DFT results

* non-crystalline InGaZnO4 formed by cooling at 270 kelvin per picosecond, O atom (bonded to 3 In and 1 Zn; 3.77 Å from the defect) at an O vacancy (charge +2; the missing O was bonded to 1 In and 3 Zn; nearest metals Zn at 1.9 Å, Zn at 2.1 Å, In at 2.6 Å, Zn at 2.9 Å and Ga at 3.3 Å): r2SCAN (remark: not checked against measurements; a learned potential made the glass; includes a lasting rearrangement of the glass; without the cell's charged background, about 0.2 eV higher per unit of positive charge; with the core hole its sign may differ) initial-state O 1s core-level shift (CLS) from the mean O binding energy in the defect-free film -0.17 eV, initial-state oxygen 1s core-electron binding energy minus that of the same atom without the defect -0.60 eV
* adsorbed SiO on Al/Sc-terminated Al3Sc(111): detailed balance with unit sticking on RPBE//rev-vdW-DF2 (remark: the same calculation in rev-vdW-DF2 missed its lab check on binding energies) log10(k_des/s⁻¹) at 200 °C -4.6, log10(k_des/s⁻¹) at 300 °C -1.0, log10(k_des/s⁻¹) at 400 °C 1.5
* gaseous Mo(C2H4)(CO)⁺, sextet, cation of: carbonyl(ethylene)molybdenum: PBE0-D3(BJ)//ωB97X-D3(BJ) (remark: the doublet is spin-contaminated, so the true gap may differ much; a ground state's spin is unsure) electronic energy of the doublet state relative to the sextet state 0.46 eV
* BuPO3H2 adsorbed on Si0.5Ge0.5(100)-(2×1), with one H on each dimer atom, coverage 0.41 per nm², reacted: split into C4H10PO3 (on Si) and H (on Ge), 1 O-H bond opened: r2SCAN+rVV10 (remark: not checked against measurements; one random arrangement of the alloy; other products may be lower) reactive adsorption energy relative to the gas-phase molecule (negative = exothermic) -1.17 eV